Computed values

With HSE, we obtain for ErBiCl6 (#38) (remark: 4f levels left out) a computed direct gap Eg^dir of 4.26 eV and a computed SOC-corrected band gap of 3.34 eV.